DFT results

| formula | space group | system | theory | remark | result |
|---|---|---|---|---|---|
| TiV2Ir | F-43m, cubic | - | DFT-r2SCAN | - | electron-phonon coupling constant λ 0.231; electrons' mean free path at 300 K 9.493 nm |
| YSbO3 | R3m | - | DFT-PBEsol | - | bulk modulus 70 GPa |
| LT-TiPtGe | - | biaxially strained by -1.5% in the (110) plane | evGW0@r²SCAN | - | calculated band gap 1.33 eV |
| MgHg2Se2Te | Cmc21, orthorhombic | - | DFT (LDA) | - | calculated band gap 0.00 eV |
| TiTa2 | I4/mmm, tetragonal | - | r²SCAN+SOC | - | resistivity times mean free path, ρλ (in the basal plane) 4.747 10⁻¹⁶ Ω m²; resistivity times mean free path, ρλ (along c) 7.524 10⁻¹⁶ Ω m² |
| Na2Ag3Br5 | C2/m | - | GW (G₀W₀@r²SCAN) | - | calculated band gap 3.12 eV |
| AuPdCuSn | I-4m2, tetragonal | - | HSEsol | - | density of states within about 0.2 eV of the Fermi level 0.267 states/eV per atom; mean Fermi velocity 12.76 10⁵ m/s |
| La2BiO2 | I4/mmm, tetragonal | +1.12% [001]/[100] shear strain | DFT-PBEsol | - | density of states within about 0.2 eV of the Fermi level 0.157 states/eV per atom; energy relative to the unstrained cell 0.226 meV/atom; shear stress 0.282 GPa |
| Al4AsSb3 | R3m | - | DFT-HSE06 | without LO-TO splitting | highest zone-center phonon 363 cm⁻¹ |
| CdSiF6 | R-3 | -2% biaxial strain in the (10-10) plane | DD-PBE0 | - | calculated smallest direct gap 11.57 eV |
| NaCdBi | F-43m | - | DFT-HSE06 | - | volume 30.1 Å³ per atom |
| Ra2YBiO6 | C2/m, monoclinic | - | r²SCANh+SOC | - | calculated smallest direct gap 3.504 eV |
| CuAu-ordered CuAlSe2 | P-4m2 | - | r²SCAN+D3(BJ) | - | lowest optical phonon at the zone centre (negative if imaginary) 51.56 cm⁻¹ |
| Mg3Er | Fm-3m, cubic | - | SOGGA | - | calculated band gap 0.00 eV |
| SnTe2 | R-3m | on the lattice of TiTe2 | HSE12 | - | calculated band gap 0.00 eV |
| TaMo2W3 | P4/mmm, tetragonal | - | optB88-vdW | - | volume 16.3 Å³ per atom |
| AgBSe2 | I-42d, tetragonal | - | DFT (LDA) | - | volume 18.3 Å³ per atom |
| magnesiocoulsonite (MgV2O4) | - | -1.6% strain applied along the [001] axis | DFT (LDA) | not the ground state | magnetic moment 0.55 μB per atom |
| TeSe3O | P1 | +2% biaxial strain in the (010) plane | MACE-MPA-0 (machine-learned potential) | without LO-TO splitting | highest zone-center phonon 532 cm⁻¹ |
| RbK2InCl4 | P2/m | -1.5% biaxial strain in the (001) plane | DFT-PBEsol | - | lowest optical phonon at the zone centre (negative if imaginary) 37.81 cm⁻¹; mean electronic relative permittivity 2.949; long-wavelength refractive index (mean over directions) 1.717 |
| RbAlSi | P63/mmc, hexagonal | - | vdW-DF | - | volume 31.9 Å³ per atom |
| Hf2Sn2SeS | P4mm, tetragonal | - | DFT-r2SCAN | without LO-TO splitting | highest zone-center phonon 275 cm⁻¹ |
| Sc4S | R-3m, rhombohedral | at 2 GPa | DFT-r2SCAN | - | density of states within about 0.2 eV of the Fermi level 1.199 states/eV per atom |
| ScMo5 | Cmmm, orthorhombic | - | DFT-HSE06 | - | lowest optical phonon at the zone centre (negative if imaginary) 177.3 cm⁻¹ |
| Sc3InGaN5 | R3m, rhombohedral | - | DFT-r2SCAN | - | volume 11.2 Å³ per atom |
| Y3InN | Pm-3m, cubic | - | BEEF-vdW | - | volume 22.5 Å³ per atom |
| InGa4Al3As8 | R3m, rhombohedral | - | r²SCAN+rVV10 | - | calculated smallest direct gap 0.812 eV |
| CsIrTe2 | R-3m | +0.75% uniaxial strain along [0001] | DFT-r2SCAN | - | energy relative to the unstrained cell 0.273 meV/atom; uniaxial stress, positive in tension 0.376 GPa |
| Rb2AuH | R-3m, rhombohedral | - | MS1 | - | formation energy -0.20 eV per atom |
| Si2CGe | P3m1 | - | DFT-r2SCAN | - | density of states within about 0.4 eV of the Fermi level 0.145 states/eV per atom |
| NbIrCo | P63/mmc, hexagonal | at 12 GPa | DFT-PBEsol | - | volume 13.1 Å³ per atom |
| HfWMo2S8 | C2, monoclinic | - | r²SCAN+rVV10 | - | lowest optical phonon at the zone centre (negative if imaginary) 101.2 cm⁻¹ |